Simulation summary

Na₂USb₂S₆ (C2/m) | r2SCAN+rVV10 shifted to the HSE06 gap | n(589 nm, E ⊥ ab): 2.49 | refractive index at 589 nm for light polarized at 9° to b: 2.91 | real part of the refractive index at 589 nm with the electric field 9° off the a axis: 3.00